First-principles data

With optB88-vdW, we obtain for InAl4Sb3As2 (R3m) a hole effective mass (harmonic mean over directions) of 0.149 mₑ.

With LDA, we obtain for GaAl<sub>6</sub>P<sub>4</sub>As<sub>3</sub> (R3m, no. 160) a hole effective mass (harmonic mean over directions) of 0.320 mₑ.

Calculations on LiIrTe<sub>2</sub> (P6<sub>3</sub>/mmc, no. 194) with r2SCAN yield a hole effective mass (harmonic mean over directions) of 0.501 mₑ.

Calculations on Cd<sub>3</sub>Mg<sub>2</sub>Se<sub>2</sub>Te<sub>3</sub> (R3m, no. 160) with PBEsol yield a hole effective mass (harmonic mean over directions) of 0.274 mₑ.

With PBEsol, we obtain for InAl4N5 (I-4) (remark: doubtful) a hole effective mass (harmonic mean over directions) of 0.606 mₑ.

With r2SCAN, we obtain for RbRhSe<sub>2</sub> (R3m, no. 160) a hole effective mass (harmonic mean over directions) of 1.325 mₑ.

With EV93, we obtain for Cs<sub>2</sub>SiAsP (Ima2, no. 46) a hole effective mass (harmonic mean over directions) of 0.886 mₑ.

Calculations on BePb4SSe4 (R3m) with r2SCAN+SOC yield a hole effective mass (harmonic mean over directions) of 0.562 mₑ.

Calculations on AuCd<sub>2</sub>AlS<sub>4</sub> (I-42m, no. 121) with AK13 (remark: doubtful) yield a hole effective mass (harmonic mean over directions) of 2.312 mₑ.

Calculations on NaKTe (F-43m) with PBEsol (remark: doubtful) yield a hole effective mass (harmonic mean over directions) of 3.213 mₑ.

Calculations on Zn<sub>2</sub>CdTe<sub>3</sub> (Cmc2<sub>1</sub>, no. 36) with PBEsol yield a hole effective mass (harmonic mean over directions) of 0.204 mₑ, a shear modulus (VRH average) of 19.70 GPa, an E<sub>VRH</sub> of 51.83 GPa, a Poisson's ratio (Hill) of 0.316 and a polycrystalline P-wave velocity of 3.548 km/s.

With r2SCAN, we obtain for Sc<sub>2</sub>O<sub>2</sub>Se (P-3m1, no. 164) a hole effective mass (harmonic mean over directions) of 0.504 mₑ.